Simulation summary

formula	case	method	result
Ir(111) (clean surface)	reaction Ru(tmm)(CO)3 → Ru(tmm)(CO)2* + CO* (Ru(tmm)(CO)3 = tricarbonyl(trimethylenemethane)ruthenium), 1.02 nm² cell	r²SCAN+rVV10	d_TS(Ru–C) of the bond cleaved in the reaction 2.91 Å; lower bound on the magnitude of the imaginary vibrational frequency at the transition state 72 cm^-1
Mo(110) surface covered by half a monolayer of oxygen on triply coordinated sites in a (2×1) pattern	reaction Ru(dmbd)(CO)3 → Ru(dmbd)(CO)2* + CO* (Ru(dmbd)(CO)3 = tricarbonyl(2,3-dimethylbutadiene)ruthenium), 1.12 nm² cell	r²SCAN+rVV10	d_TS(Ru–C) of the bond cleaved in the reaction 2.73 Å; lower bound on the magnitude of the imaginary vibrational frequency at the transition state 59 cm^-1; ΔZPE‡ relative to the separated reactants -0.03 eV